hybrid DFT (HSE06) gives BaLa2Co (11-20) [P-3m1, trigonal] (t_film = 10.1 Å) a work function of 2.60 eV. DFT (r2SCAN) predicts that a (010) film of SrNiF4 (about 7 Å thick (on the ordered crystal's own axes)) (remark: not the ground state) has a maximum local spin moment of 1.762 Bohr magnetons. OFR2 predicts that Sn on the Nb site (site 1 of 4) in Nb6WIr [Amm2, orthorhombic] (1 out of 24) has a density of electronic states g(E) within roughly 0.4 eV on either side of the Fermi level of 0.683 states/eV per atom. DFT (PBEsol) gives NiBi2O6 (001) [P4_2/mnm, tetragonal] (t_film = 9.8 Å) a work function of 5.26 eV.